Computed values

With DFT (r2SCAN), we obtain for an O atom (bonded to 2 In and 1 Ga; to 3 In and 1 Ga without the defect; 2.85 Å from the defect) at an O vacancy (charge 0; the missing O was bonded to 2 In and 1 Ga; nearest metals Ga at 1.6 Å, In at 2.0 Å, In at 2.2 Å, Ga at 3.0 Å and In at 3.5 Å) in amorphous In-Ga mixed oxide with a molar In-to-Ga ratio of 3:1 (remark: such values missed their lab check; a learned potential made the glass) a ¹⁷O quadrupolar coupling constant C_Q of 3.42 MHz and a quadrupolar asymmetry of 0.34.
With DFT (r2SCAN), we obtain for an O atom (bonded to 3 Ga; 2.57 Å from the defect) at an O vacancy holding two H (charge 0; as two H on metals; the missing O was bonded to 3 Ga; nearest metals Ga at 1.6 Å, Ga at 2.1 Å, Ga at 2.8 Å, Ga at 2.9 Å and Zn at 3.3 Å) in InGaZnO<sub>4</sub> quenched into the amorphous state at 3 K ps⁻¹ (remark: such values missed their lab check; a learned potential made the glass; includes a lasting rearrangement of the glass) a ¹⁷O quadrupolar coupling constant C_Q of 5.25 MHz and a quadrupolar asymmetry of 0.43.
Calculations on an O atom (neighbours Zn at 1.93 Å (which has 4 O), Zn at 2.03 Å (4 O), Zn at 2.11 Å (4 O), In at 2.15 Å (5 O); 2.37 Å from the defect) at an O vacancy holding one H (charge -1; as H on metal; the missing O was bonded to 1 In and 3 Zn; nearest metals Zn at 1.5 Å, Zn at 2.0 Å, Zn at 2.1 Å, In at 2.1 Å and In at 3.5 Å) in amorphous In-Zn oxide (In:Zn = 1:3) with DFT (r2SCAN) (remark: such values missed their lab check; a learned potential made the glass; it may ionize in a larger cell; metals trap two of the electrons, and in HSE06 such forms are almost never as stable as charge +1; the sign means little, as η is near 1) yield a ¹⁷O quadrupolar coupling constant C_Q of 2.75 MHz and a quadrupolar asymmetry of 0.95.
Calculations on an O atom (bonded to 3 In and 1 Zn at 1.94 to 2.22 Å) in amorphous In-Ga-Zn oxide (In:Ga:Zn = 5:1:3) (defect-free, quenched sample 3) with HSE06 on r²SCAN geometries (remark: such values missed their lab check; a learned potential made the glass) yield a ¹⁷O quadrupolar coupling constant C_Q of 2.83 MHz.
With LAK on r²SCAN geometries, we obtain for an O atom (bonded to 1 In, 1 Ga and 1 Zn; 3.12 Å from the defect) at an O vacancy (charge 0; the missing O was bonded to 1 In, 1 Ga and 1 Zn; nearest metals Zn at 1.5 Å, Ga at 1.6 Å, In at 2.5 Å, Ga at 3.1 Å and Ga at 3.1 Å) in amorphous 1:3:2 indium-gallium-zinc oxide (remark: such values missed their lab check; a learned potential made the glass) a ¹⁷O quadrupolar coupling constant C_Q of 4.40 MHz.
With r²SCAN with semicore states, we obtain for an O atom (bonded to 3 In and 1 Zn at 2.06 to 2.20 Å) in amorphous 4:2:3 indium-gallium-zinc oxide (defect-free quenched configuration #5) (remark: such values missed their lab check; a learned potential made the glass) a ¹⁷O quadrupolar coupling constant C_Q of -1.05 MHz.
Calculations on an O atom (bonded to 1 In and 2 Ga; to 2 In and 2 Ga without the defect; 3.51 Å from the defect) at interstitial H (charge -1; as H on metal; nearest metals Ga at 1.7 Å, Ga at 2.2 Å, In at 2.3 Å, In at 2.9 Å and Ga at 3.1 Å) in amorphous In-Ga mixed oxide with a molar In-to-Ga ratio of 1:1 with HSE06 on r²SCAN geometries (remark: such values missed their lab check; a learned potential made the glass; usually not the lowest form at this charge; includes a lasting rearrangement of the glass) yield a ¹⁷O quadrupolar coupling constant C_Q of 4.97 MHz.
With DFT (r2SCAN), we obtain for an O atom (bonded to 3 In and 1 Ga; 3.23 Å from the defect) at interstitial H (charge -1; as a hydroxyl; nearest metals In at 2.6 Å, In at 2.8 Å, In at 2.9 Å, Ga at 3.0 Å and In at 3.1 Å) in amorphous In-Ga-Zn oxide (In:Ga:Zn = 2:2:1) (remark: such values missed their lab check; a learned potential made the glass; the structure isn't a minimum in HSE06; metals trap two of the electrons, and in HSE06 such forms are almost never as stable as charge +1; includes a lasting rearrangement of the glass) a ¹⁷O quadrupolar coupling constant C_Q of 3.27 MHz and a quadrupolar asymmetry of 0.73.
Calculations on an O atom (bonded to 2 In and 1 Ga at 1.84 to 2.15 Å) in amorphous 2:1:1 indium-gallium-zinc oxide (defect-free quenched configuration #3) with DFT (r2SCAN) (remark: such values missed their lab check; a learned potential made the glass) yield a ¹⁷O quadrupolar coupling constant C_Q of 5.76 MHz and a quadrupolar asymmetry of 0.27.
Calculations on an O atom (bonded to 3 In; 3.09 Å from the defect) at an O vacancy (charge 0; the missing O was bonded to 4 In; nearest metals In at 1.6 Å, In at 1.8 Å, In at 2.2 Å, In at 2.5 Å and In at 3.6 Å) in amorphous In<sub>2</sub>O<sub>3</sub> with LAK on r²SCAN geometries (remark: such values missed their lab check; a learned potential made the glass) yield a ¹⁷O quadrupolar coupling constant C_Q of -2.03 MHz.
With LAK on r²SCAN geometries, we obtain for an O atom (bonded to 2 In and 1 Zn; 3.14 Å from the defect) at an O vacancy holding two H (charge 0; as two H on metals; the missing O was bonded to 4 In; nearest metals In at 2.1 Å, In at 2.2 Å, In at 2.2 Å, In at 2.3 Å and Zn at 3.5 Å) in amorphous In-Zn mixed oxide with a molar In-to-Zn ratio of 1:1 (remark: such values missed their lab check; a learned potential made the glass) a ¹⁷O quadrupolar coupling constant C_Q of 3.33 MHz.
Calculations on an O atom (bonded to 3 In; 3.07 Å from the defect) at an O vacancy holding one H (charge -1; as H on metal; the missing O was bonded to 4 In; nearest metals In at 2.2 Å, In at 2.4 Å, In at 2.5 Å, In at 2.6 Å and In at 2.6 Å) in amorphous In-Ga-Zn oxide (In:Ga:Zn = 10:1:1) with HSE06 on r²SCAN geometries (remark: such values missed their lab check; a learned potential made the glass; it may ionize in a larger cell; metals trap two of the electrons, and in HSE06 such forms are almost never as stable as charge +1) yield a ¹⁷O quadrupolar coupling constant C_Q of 5.07 MHz.
With LAK on r²SCAN geometries, we obtain for an O atom (bonded to 2 In and 2 Zn; 3.24 Å from the defect) at an O vacancy (charge +2; the missing O was bonded to 3 In and 1 Ga; nearest metals Ga at 2.2 Å, In at 2.3 Å, In at 2.4 Å, In at 2.5 Å and Zn at 3.2 Å) in amorphous 3:1:2 indium-gallium-zinc oxide (remark: such values missed their lab check; a learned potential made the glass) a ¹⁷O quadrupolar coupling constant C_Q of 2.08 MHz.
With LAK on r²SCAN geometries, we obtain for an O atom (bonded to 3 In and 1 Zn; 2.77 Å from the defect) at interstitial H (charge -1; as a hydroxyl; nearest metals Zn at 2.3 Å, Zn at 2.5 Å, In at 2.7 Å, In at 2.9 Å and In at 2.9 Å) in amorphous In-Zn mixed oxide with a molar In-to-Zn ratio of 2:1 (remark: such values missed their lab check; a learned potential made the glass; it may ionize in a larger cell; metals trap two of the electrons, and in HSE06 such forms are almost never as stable as charge +1; includes a lasting rearrangement of the glass) a ¹⁷O quadrupolar coupling constant C_Q of 0.41 MHz.
Calculations on an O atom (bonded to 2 Ga and 2 Zn; 2.52 Å from the defect) at interstitial H (charge -1; as H on metal; nearest metals Ga at 1.6 Å, Zn at 1.9 Å, Ga at 2.5 Å, Zn at 3.2 Å and Zn at 3.5 Å) in amorphous 1:3:6 indium-gallium-zinc oxide with LAK on r²SCAN geometries (remark: such values missed their lab check; a learned potential made the glass; usually not the lowest form at this charge) yield a ¹⁷O quadrupolar coupling constant C_Q of -2.29 MHz.
With LAK on r²SCAN geometries, we obtain for an O atom (bonded to 1 Ga and 3 Zn; 2.60 Å from the defect) at interstitial H (charge -1; as H on metal; nearest metals Ga at 1.6 Å, In at 2.2 Å, Zn at 2.5 Å, In at 3.4 Å and Ga at 3.5 Å) in amorphous 1:1:4 indium-gallium-zinc oxide (remark: such values missed their lab check; a learned potential made the glass; usually not the lowest form at this charge; includes a lasting rearrangement of the glass) a ¹⁷O quadrupolar coupling constant C_Q of -1.54 MHz.